According to DFT (LDA), Ge substituting for Al (next to 1 As and 3 P) in Al2PAs in R3m (under -1.2% of biaxial strain in the (0001) plane ({111} on the underlying cubic axes), 1 in 14) (remark: doubtful) has a net magnetic moment of the simulation cell (spin only) of 0.107 Bohr magnetons and a highest spin moment of any atom of 0.011 Bohr magnetons.
According to DFT (LDA), V(N)⁰ (site 1 of 4) in AlB₃N₄ in Pm (32-atom host supercell) has a net magnetic moment of the simulation cell (spin only) of 0.999 Bohr magnetons and a highest spin moment of any atom of 0.051 Bohr magnetons.